First-principles data

* beta-MoB₂, dilute point defect O_B: r²SCAN (remark: with a chemical potential of -0.3 eV for the replaced atom) solution enthalpy referenced to the pure solute element 0.95 eV